At the r²SCAN level, LaNbRu<sub>2</sub> (P4/mmm) shows a permittivity at 633 nm (ε1) of 0.52 and a permittivity at 633 nm (ε2) of 27.

According to r²SCAN, Sc<sub>10</sub>As<sub>3</sub>Se<sub>3</sub> (P-62m) has an electrons per atom (filled shells, Sc 3d) of 2.1, a band centre from the Fermi level (filled shells, Sc 3d) of -1.95 eV, an electrons per atom (filled shells, As 4s) of 1.6, a band centre from the Fermi level (filled shells, As 4s) of -11.89 eV, an electrons per atom (filled shells, As 4p) of 4.0 and a band centre from the Fermi level (filled shells, As 4p) of -3.79 eV.

At the r2SCAN+rVV10 level, CaYAuTe<sub>3</sub> (Cmcm) shows a mean Bader charge (Ca) of 1.49 e, a mean Bader charge (Y) of 1.86 e, a mean Bader charge (Au) of -0.50 e and a mean Bader charge (Te) of -0.95 e.

At the r2SCAN+rVV10 shifted to the HSE06 gap level, Ba<sub>2</sub>NCl (R-3m) shows a refractive index at 589 nm (across c) of 2.35 and a refractive index at 589 nm (along c) of 2.33.

At the HSE06 level, RbCa(CO3)2 (C2/c) shows a computed gap of one spin of 7.61 eV.

According to r²SCAN, MnCo (Cm) has a mean Bader basin volume (Mn) of 11.7 Å³ and a mean Bader basin volume (Co) of 12.7 Å³.

According to r2SCAN+rVV10, Ba<sub>6</sub>Au<sub>2</sub>TlI<sub>3</sub> (C2/m) has a states at Fermi level with spin-orbit coupling of 0.47 per eV per atom.

At the r2SCAN+rVV10 level, CrTiTe4 (P2/m) shows a shear modulus of 12.4 GPa, a Young's modulus of 32.7 GPa, a Poisson ratio of 0.32, a density of 6.16 g/cm³, a hydrostatic bulk modulus of 28.9 GPa and a universal anisotropy index of 1.6.

At the r²SCAN level, Ta<sub>11</sub>Ru (Immm) shows an elastic constant (C11) of 308 GPa, an elastic constant (C12) of 167 GPa, an elastic constant (C13) of 171 GPa, an elastic constant (C22) of 298 GPa, an elastic constant (C23) of 169 GPa and an elastic constant (C33) of 299 GPa.

According to r²SCAN, NiIn<sub>3</sub> (Pnma) has an absorption of a small sphere in water (400 to 700 nm) of 10 μm²/μm³ and an absorption of a small sphere in water (700 to 1350 nm) of 2.9 μm²/μm³.

According to r²SCAN, Pr6Fe13Ge (I4/mcm) has a net moment without 4f moments of 0.00 μB per formula unit.

According to r²SCAN, EuAuAs (P6<sub>3</sub>/mmc) has a states at the Fermi level per eV per atom of its element (Eu 5d) of 0.19, a states at the Fermi level per eV per atom of its element (Eu 4f) of 0.090, a states at the Fermi level per eV per atom of its element (Au 5d) of 0.019, a states at the Fermi level per eV per atom of its element (As 4s) of 0.006 and a states at the Fermi level per eV per atom of its element (As 4p) of 0.053.

According to r2SCAN+SOC, Cs<sub>2</sub>CO<sub>3</sub> (P6<sub>3</sub>/mmc) has a valence spin splitting of 0.00 meV, a valence spin splitting coefficient α of 0.00 eV Å, a conduction spin splitting of 0.00 meV and a conduction spin splitting coefficient α of 0.00 eV Å.

According to r2SCAN+rVV10, UI2F (R3m) has an effective density of valence states at 300 K of 5.2e+20 per cm³, a distance to the next valence band of its spin of 0.05 eV and a distance to the valence top of the other spin of 2.14 eV.

According to r²SCAN, BaFe<sub>2</sub>Ga<sub>3</sub> (Cmcm) has a volume of 19.1 Å³/atom.

At the r2SCAN+U level, La<sub>3</sub>NpO<sub>6</sub>Cl<sub>3</sub> (P6<sub>3</sub>/m) shows a largest spin moment within a sphere of 1.04 μB.

According to r2SCAN+rVV10, Rb<sub>3</sub>Nd<sub>2</sub>TbS<sub>6</sub> (C2/m) has an electron effective mass of 0.56 m_e.

According to r2SCAN+rVV10, AgAtCl<sub>5</sub> (P-1) has a computed least direct gap of 0.15 eV and a computed band gap with spin-orbit coupling of 0.05 eV.

According to r2SCAN+rVV10, K<sub>2</sub>Y<sub>2</sub>PaSe<sub>6</sub> (C2/m) has a mean Bader charge (K) of 0.82 e, a mean Bader charge (Y) of 1.97 e, a mean Bader charge (Pa) of 2.11 e and a mean Bader charge (Se) of -1.28 e.

At the r²SCAN level, Ru<sub>2</sub>PtGa<sub>4</sub> (I4/mmm) shows a quadrupole coupling size (Ga) of 39.2 MHz and a highest NQR line (Ga) of 20.2 MHz.

According to r2SCAN+rVV10, GaAlCl<sub>4</sub> (Pnna) has a volume of 26.2 Å³/atom.

According to r²SCAN, FeNi (P6<sub>3</sub>/mmc) has an interband ε2 (3 eV) of 16 and an interband ε2 (5 eV) of 6.0.

At the r2SCAN shifted to the HSE06 gap level, Li<sub>2</sub>MnHf<sub>2</sub>Se<sub>6</sub> (C2/m) shows a refractive index at long wavelengths of 2.76, an electronic permittivity of 7.61, a refractive index at 589 nm of 3.23, a birefringence at long wavelengths of 0.319, a birefringence at 589 nm of 0.742 and an onset of direct absorption at 1 per μm of 2.00 eV.

At the r2SCAN+rVV10 level, Ag<sub>2</sub>GeTe<sub>3</sub> (Imm2) shows a computed band gap with spin-orbit coupling of 0.00 eV. In the lab, Ag2GeTe3 (phase not stated) shows a band gap of 0.25 eV (thermal gap, transport).

At the r²SCAN level, Sn<sub>5</sub>O<sub>2</sub>(PO<sub>4</sub>)<sub>2</sub> (P-1) shows an elastic constant (C44) of 8.8 GPa, an elastic constant (C55) of 6.7 GPa, an elastic constant (C66) of 15.3 GPa, an elastic constant (C14) of 4.1 GPa, an elastic constant (C15) of 1.6 GPa and an elastic constant (C16) of 1.6 GPa.

At the r²SCAN level, VAl<sub>12</sub> (Im-3) shows a unscreened plasma energy of free electrons of 4.19 eV, a lowest plasmon of 16.41 eV, a plasmonic quality −ε1/ε2 at 633 nm of 0.47, a sunlight absorbed by an opaque piece of 26 %, a daylight through a 10 nm film of 8 % and a mean interband ε2 from 800 to 2500 nm of 84.

At the HSE06 level, C6H14O (C2/m) shows a computed band gap of 6.81 eV.

At the r²SCAN level, Ce2O(PO4)2 (Cmce) shows a formation energy of -3.04 eV/atom.

At the r2SCAN+rVV10 level, SrLaY<sub>2</sub>Se<sub>4</sub> (P2/m) shows an elastic constant (C46) of 26.9 GPa.

According to r2SCAN+rVV10, C<sub>5</sub>H<sub>5</sub>ClCuN<sub>2</sub>O<sub>3</sub> (C2/c) has a mean Bader charge (Cu) of 1.14 e, a mean Bader charge (C) of 0.81 e, a mean Bader charge (O) of -1.24 e, a mean Bader charge (N) of -1.30 e, a mean Bader charge (H) of 0.35 e and a mean Bader charge (Cl) of -0.63 e.

According to r²SCAN, Ru<sub>3</sub>PdAl<sub>4</sub> (Pmmm) has a wavelength (dip in reflectance) of 720 nm and a reflectance (dip in reflectance) of 40 %.

According to r²SCAN, Rh<sub>2</sub>S<sub>2</sub>IBr (Cm) has a r2SCAN gap without the coupling of 0.84 eV.